Task: estimate the r²SCAN result for a lithium-on-zinc substitution in Zn2Pt9Nb (No. 123) (1-in-4 replacement).
Answer: density of states within about 0.4 eV of the Fermi level 0.623 states/eV per atom

Task: estimate the SCAN+rVV10 result for a neutral Cu interstitial in CuSO3 (C2/m) (30-atom cell, from the pure elements) (remark: doubtful: it includes the strain energy of another functional's geometry).
Answer: formation energy 1.0 eV